| Compound | Space group | System | Theory | Result |
|---|---|---|---|---|
| Fe7Al2 | P-3m1 | +1.2% biaxial strain in the (0001) plane | DFT (r2SCAN) | lattice constant a 4.145 Å; lattice constant c 7.429 Å; density 6.683 g/cm³; mean distance to the nearest neighbour 2.437 Å; shortest distance from Fe to its first shell of neighbours 2.389 Å; longest distance from Fe to its first shell of neighbours 2.937 Å |
| RbTlIn₂Cl₄ | P2/m, No. 10 | - | SevenNet-0 (machine-learned potential) | energy of formation -1.23 eV/atom |
| ordered Ga₀.₅Al₀.₅N | R3m, No. 160 | at p = 4 GPa | GW (G0W0@r2SCAN) | calculated band gap 4.54 eV |
| Sr3CaLi2 | P4/mmm | - | WC | density of states within about 0.2 eV of the Fermi level 0.950 states/eV per atom |